formula  case  theory  remark  ²⁷Al C_Q [MHz]  integrated spin magnetization in the atom's Voronoi volume [electrons]
aluminum nitride  Nᵢ–Si(Al) complex, charge -1, spin 1/2, about C1 symmetry, nucleus: Al with 4 N at 1.89 to 1.91 Å, 2.69 Å from the atom with the most spin  PBEsol on HSE06 geometries  this charge is never the stable one  -1.41  0.083